[hybrid DFT (HSE06)] Ta3Cu2 in I4/mmm, 4 GPa: calculated energy gap = 0.00 eV
[PET-MAD-S 1.6 (machine-learned potential)] Y2AlInO6 in Cm: mean atomic volume = 12.8 Å³/atom
[hybrid DFT (HSE06)] LiCuGa2O4 in P-6m2 (remark: without LO-TO splitting): highest optical phonon frequency at Γ = 918 cm⁻¹
[hybrid DFT (HSE06)] Ca2TiPbO6 in Fm-3m: electron effective mass = 0.38 m₀
[hybrid DFT (HSE06)] MgTlI3 in P21/m: calculated energy gap = 3.24 eV
[DFT (PBEsol)] ilmenite LiNbO3, biaxially strained by +1% in the (0001) plane, cell otherwise fixed: strain energy = 2.207 meV per atom, average in-plane stress (σxx + σyy)/2 (tensile > 0) = 3.138 GPa
[N12] SrPdH4 in Immm: direction-averaged optical dielectric constant = 5.310, directionally averaged long-wavelength refractive index = 2.304
[hybrid DFT (HSE06)] ScNbMoGa in P4mm, under biaxial strain of +1% in the (110) plane: density of states within about 0.2 eV of the Fermi energy = 0.494 states/eV per atom, mean magnitude of the group velocity on the Fermi surface = 4.268 10⁵ m/s, strain energy = 1.368 meV per atom, average in-plane stress (σxx + σyy)/2 (tensile > 0) = 1.313 GPa
[DFT (PBEsol)] Ga8P3As4Sb in Pm: B0 = 72 GPa
[DFT-LDA] Ni3Ag2Bi in P-6m2, constrained to the Ni3In2Bi lattice: density of states within about 0.2 eV of the Fermi energy = 0.808 states/eV per atom
[hybrid DFT (HSE06)] MgGa2 in R32: density of states within about 0.2 eV of the Fermi energy = 0.347 states/eV per atom
[PET-OMAD-S (machine-learned potential)] CaTiO3 in R-3: B0 = 142 GPa; vs measured: CaTiO3 (Pnma): bulk modulus = 176 GPa
[hybrid DFT (HSE06)] WCuAl2 in I4/mmm: density of states within about 0.2 eV of the Fermi energy = 0.753 states/eV per atom, mean magnitude of the group velocity on the Fermi surface = 2.949 10⁵ m/s, Voigt–Reuss–Hill shear modulus = 65.02 GPa, Hill Young's modulus EH = 172.4 GPa, stiffness matrix element C11 = 219.5 GPa, stiffness matrix element C12 = 166.3 GPa
[BEEF-vdW] InScB2As4 in I-42m: formation enthalpy = -0.01 eV per atom
[mTASK] BiGaO3 in Pcca: calculated Eg (direct) = 3.521 eV
[HSE06+D3(BJ)] Hf2GeS4Se2 in Cm, -1% uniaxial deformation along [010]: calculated Eg (direct) = 1.166 eV, strain energy = 0.957 meV per atom, uniaxial normal stress (compression negative) = -1.409 GPa
[DFT (PBEsol)] AuAg2Sn in C2/m: calculated energy gap = 0.00 eV
[hybrid DFT (HSE06)] TiWMoSi6 in Fmm2: mean atomic volume = 13.5 Å³/atom
[DFT (PBEsol)] Ga7AlAs7Bi in R3m: formation enthalpy = -0.25 eV per atom
[DFT (PBEsol)] HfPt2Si2 in I4/mmm: lowest zone-centre optic mode frequency (negative when imaginary) = -73.06 cm⁻¹
[PET-OMat-S (machine-learned potential)] SrZrNi2 in P4/mmm: B0 = 68 GPa
[sX-LDA] Al2NP in Cm: calculated Eg (direct) = 0.577 eV
[SCAN] NiAl7 in C2/m: calculated energy gap = 0.00 eV
[DFT (r2SCAN)] FrLaO2 in P63/mmc: mean atomic volume = 21.9 Å³/atom
[MACE-MPA-0 (machine-learned potential)] BaNi3Li2 in P6/mmm: lowest zone-centre optic mode frequency (negative when imaginary) = 18.86 cm⁻¹
[optB88-vdW] Pt2Mo-type VNi2 in Immm: density of states within about 0.2 eV of the Fermi energy = 0.868 states/eV per atom, mean magnitude of the group velocity on the Fermi surface = 3.509 10⁵ m/s
[PET-OMAD-S (machine-learned potential)] Ti2TaNb3 in Cmmm, constrained to the Ti2TaMo3 lattice (remark: without LO-TO splitting): highest optical phonon frequency at Γ = 253 cm⁻¹
[PET-OMat-S (machine-learned potential)] TiCrRu2Ir4 in P4/mmm: formation enthalpy = -0.36 eV per atom
[DFT (r2SCAN)] LaZnSi in Pmmm: calculated energy gap = 0.00 eV
[DFT (r2SCAN)] InAl4P4As in R3m, +1% uniaxial strain along [1-100]: cell parameter a = 3.986 Å, cell length c = 48.49 Å, density ρ = 3.168 g/cm3, nearest-neighbor distance averaged over all atoms = 2.396 Å, shortest bond length from In to its first coordination sphere = 2.493 Å, first-shell In bond distance (max.) = 2.555 Å
[DFT (PBEsol)] Sr2HfSe4 in I4/mmm: mean atomic volume = 28.6 Å³/atom
[MACE-MPA-0 (machine-learned potential)] ZrTaSi in P-62m: B0 = 179 GPa